Simulation summary

With Meep, on r²SCAN, we obtain for PaSc3Ru3 [R3m] a wire-grid extinction ratio at 365 nm of 40.0 dB and a wire-grid transmittance at 365 nm of 64 %.

With r²SCAN, we obtain for Ti₅NbC₅ [C2/m] a magnetic moment of 0.00 μB per atom.

Calculations on SrAg₂Au₄ [I4/mmm] with Meep, on r²SCAN yield a wire-grid extinction ratio at 193 nm of 11.0 dB and a wire-grid transmittance at 193 nm of 23 %.

With r²SCAN, we obtain for La₈RhIr₄ [R-3m] a formation energy of -0.70 eV per atom.

With r²SCAN, we obtain for hexagonal lanthanum oxysulfide (temperature: 300) a lattice thermal conductivity along c at 300 K by the Boltzmann equation in r2SCAN of 8.61 W/(m K). When it is measured, the thermal conductivity is 5 W/(m K) (hexagonal, single crystal).

With HSE06+D3, we obtain for wurtz-stannite Li₂CdSnS₄ a formation energy of -1.01 eV per atom.

Calculations on Sr₂CrO₃Cl [P4/nmm] with r²SCAN+U yield a highest vibration at Γ, without the longitudinal shift of 668 cm⁻¹, a share of the strongest infrared line in the strength of all of 33 %, a strength of the strongest infrared line of 1476 km/mol per formula unit and a strength per volume of all the infrared lines of 41.37 km/mol per Å³.

Calculations on Tb₃MgHg₂ [Cmmm] with r²SCAN yield a formation energy of -0.45 eV per atom.

Calculations on monoclinic lutetium oxyfluoride with G0W0 with spin-orbit coupling yield a computed band gap of 7.25 eV.

With G₀W₀@r²SCAN, with spin-orbit coupling where it matters, averaged at 300 K, over all directions, we obtain for CaSc2O4 [Pnma] a mean hole mass by G0W0 of 2.23 mₑ.

Calculations on Mg₂VBr₆ [C2/m] with r²SCAN+U+rVV10 yield a magnetic moment of 0.00 μB per atom.

Calculations on CaMg(PO₄)F [C2/c] with r²SCAN yield a shear modulus of 46 GPa and a Young's modulus of 121 GPa.

Calculations on Tc₂MnSi [Fm-3m] with r²SCAN yield a formation energy of -0.42 eV per atom.

Calculations on mullite-type Bi₂Al₄O₉ (temperature: 300) with Boltzmann equation in PBEsol yield a mean lattice thermal conductivity at 300 K by the Boltzmann equation in PBEsol of 5.79 W/(m K), a lattice thermal conductivity in its worst direction at 300 K by the Boltzmann equation in PBEsol of 4.54 W/(m K), a ratio of the best direction's lattice thermal conductivity to the worst's at 300 K by the Boltzmann equation in PBEsol of 1.47, a mean width of the phonons, as a share of their frequency, at 300 K by the Boltzmann equation in PBEsol of 1.55 % and a share of the lattice thermal conductivity that is tunnelling between modes at 300 K by the Boltzmann equation in PBEsol of 8.60 %.

Calculations on RbCrUO₆ [P2₁/c] with r²SCAN+U yield a free path beyond which half of the heat is carried at 300 K by the Boltzmann equation in r2SCAN+U of 3.5 nm, a share of the heat-carrying phonons' scattering that is by four-phonon collisions at 300 K by the Boltzmann equation in r2SCAN+U of 21.3 % and a rise in the lattice thermal conductivity in r2SCAN+U at 300 K with one isotope of each element of 0.3 %.

With HSE, we obtain for bismuth scandate [R3c] a computed least direct gap of 4.30 eV.

With HSEsol, we obtain for pyrochlore La2Hf2O7 [Fd-3m] a formation energy of -3.77 eV per atom.

Calculations on Li2MgGeO4 [Pmn21] with r²SCAN yield a shear modulus of 47 GPa and a Young's modulus of 120 GPa.

With time-dependent r²SCAN, we obtain for Gd₂PtAl₆Si₄ [R-3m] a main peak of electron energy loss by TDDFT of 16.1 eV.

Calculations on Bi₂Te [P-3m1] with r²SCAN+rVV10 yield a shear modulus of 20 GPa and a Young's modulus of 50 GPa.

Calculations on ZnCrF₆ [R-3] with r²SCAN+U yield a magnetic moment of 0.25 μB per atom.

With r²SCAN, we obtain for LiCu₂Ge [Fm-3m] a phonon-limited resistivity at 300 K along the best direction in r2SCAN, with any correction for spin-orbit coupling of 7.22 μΩ cm.

Calculations on Pd₄Al₃Ge [R3] with r²SCAN yield a bulk modulus of 161 GPa.

Calculations on Mg₂VN₃ [Cmc2₁] (temperature: 300, mass of: V, mass: 74.9) with Boltzmann equation in the hybrid HSE06, with V's mass set to 74.9 yield a mean lattice thermal conductivity at 300 K by the Boltzmann equation in HSE06, with one element's mass changed of 33.12 W/(m K), a lattice thermal conductivity in its best direction at 300 K by the Boltzmann equation in HSE06, with one element's mass changed of 35.41 W/(m K), a lattice thermal conductivity in its worst direction at 300 K by the Boltzmann equation in HSE06, with one element's mass changed of 30.05 W/(m K), a ratio of the best direction's lattice thermal conductivity to the worst's at 300 K by the Boltzmann equation in HSE06, with one element's mass changed of 1.18, a mean lattice thermal conductivity with one isotope of each element at 300 K by the Boltzmann equation in HSE06, with one element's mass changed of 33.87 W/(m K) and a mean width of the phonons, as a share of their frequency, at 300 K by the Boltzmann equation in HSE06, with one element's mass changed of 0.82 %.

Calculations on Y₂Sc₂Tl₂O [I4/mmm] with HSE yield a formation energy of -1.27 eV per atom.

With derived from displacements and Berry phases for the dielectric response (r²SCAN+U), we obtain for FeO [C2/c] a mean frequency of the polar vibrations of 285 cm⁻¹.

Calculations on Ni₂FeSbO₆ [R3] with r²SCAN yield a strongest infrared line of 419 cm⁻¹, a strength of the strongest infrared line of 1394 km/mol per formula unit, a strength per volume of all the infrared lines of 70.09 km/mol per Å³, a share of the strongest infrared line in the strength of all of 19 % and a highest vibration at Γ, without the longitudinal shift of 682 cm⁻¹.

Calculations on Gd3NbO7 [Cmcm] with r²SCAN yield a volume of 13.7 Å³ per atom.

Calculations on Zr₄RuPd [P4/mcc] with r²SCAN yield a bulk modulus of 117 GPa.

With r²SCAN+rVV10, we obtain for Ag₂CdSiTe₄ [I-42m] a bulk modulus of 48 GPa.

With AMSET (on r²SCAN's bands), we obtain for Zn2Te3O8 [C2/c] a mobility of electrons in the photodiode of 8.6 cm²/(V s) and a mobility of holes in the photodiode of 2.9 cm²/(V s).

Calculations on SbAs3Se6 [P-1] with r²SCAN+rVV10 yield a shear modulus of 13 GPa and a Young's modulus of 33 GPa.